Computed values

[GGA-PBEsol] Ca4Cu2SO5 [C2/m] (remark: doubtful: the cell and its end members may not have kept one structure): energy of mixing from Ca2CuO3 and Ca2CuS3 in the Immm structure = 60.91 meV/atom